[rev-vdW-DF2] BOC(CF3)(CHC(CF3)(O)) adsorbed on the Cu(111) surface (remark: this method missed its lab check): formation energy w.r.t. BH3(g), H2O(g), CH4(g), HF(g) and H2(g) = 8.54 eV
[PBE0-D3(BJ)//ωB97X-D3(BJ)] C2HF + F dissociation channel of the isolated CF2=CH molecule, parent molecule: 2,2-difluorovinyl radical (remark: not checked against measurements): ΔE_diss(0 K) = 2.90 eV
[rev-vdW-DF2//r2SCAN+rVV10] adsorbed CF on hydroxylated alpha-Al2O3(0001), 15.3 bridging OH/nm², non-dissociative adsorption, θ = 0.73 nm⁻² (remark: not checked against measurements): adsorption energy E_ads (negative = exothermic) = -1.06 eV
[PBEsol] rutile TiO2 supercell (8 formula units) with 2 Sb substituting for Ti and 2 N for O, lowest-energy configuration in the search, zero-stress geometry, symmetry Cm (remark: not checked against measurements): computed E_gap = 1.17 eV
[r2SCAN on r2SCAN+rVV10 geometries] NH2/NH-terminated β-Si3N4(0001) with 6.0 NH2 nm⁻² and 6.0 NH nm⁻², adsorbed product of the step N-H* + Ti(OiPr)4 → N-Ti(OiPr)3* + iPrOH, adsorbed at an areal density of 0.67/nm² (remark: the product may have lower forms): adsorption-induced vacuum level shift ΔE_vac (relative to the surface without adsorbate) = 0.08 eV
[r2SCAN+rVV10] polar Pca2_1 Hf0.5Zr0.5O2(001) slab between the (110) faces of two molybdenum electrodes shorted together, 8 cation planes thick, ordered alloy, bcc Mo strained to fit the film, abrupt single-domain model, polarization counted from cubic fluorite, with La in place of all the outermost cations and 1/2 O removed for each outermost cation at its top interface, polarized away from the top interface, at the interface that the polarization points away from (remark: not checked against measurements; the film reconstructed here): areal density of contacts between oxygen in the film and molybdenum in the electrode = 12.6 per nm², minimum distance between O in the film and Mo in the electrode = 2.05 Å, mean interfacial bond length between film O and electrode Mo = 2.14 Å, areal density of contacts between lanthanum in the film and molybdenum in the electrode = 30.3 per nm², minimum distance between La in the film and Mo in the electrode = 3.17 Å, mean interfacial bond length between film La and electrode Mo = 3.79 Å
[ωB97M-V/SMD//B3LYP-D4] second transition state in the aqueous cleavage of the Si-Cl bond of SiH(SiH3)2-Cl (a cluster model of silicon after a halogen's etch) by HF, 3 further explicit waters, etchant at 1 mol/L, associative path; at this point: Si-Cl breaks and H transfer: Si-Cl WBO (bond to leaving group) = 0.20, net atomic charge of the silicon centre from intrinsic atomic orbitals = 0.65 e, IAO charge on the leaving Cl = -0.68 e
[HSE06] Pca2_1 Hf0.5Zr0.5O2:(Y,Gd) with 3.12% Y and 3.12% Gd on the cation sublattice and 1.56% charge-compensating V_O on the O sublattice, zero external stress, random alloy modelled by one Hf15Zr15YGdO63 SQS: average clamped static dielectric constant = 22.8, static relative permittivity ε_r along the long axis a at constant strain = 19.7, κ along b (static, fixed strain) = 24.0, low-frequency dielectric constant along [001], the polar axis, at constant strain = 24.7